Compound & System & Functional & Remark & Density of states N(E) averaged over approximately E$_F$ ± 0.2 eV [states/eV per atom] \\
\hline
Ag$_3$Au & (111) thin film, t ≈ 9 Å, outermost Au atoms replaced with Al & DFT-PBE & doubtful & 0.367 \\